First-principles data

Crystal, Space group, Method, Largest atomic moment [μB], Magnetisation [T], Size of the spin polarisation at Fermi level [%]
Ti2CrMn2C2, I4/mmm, DFT (PBEsol), 1.52, 0.35, 13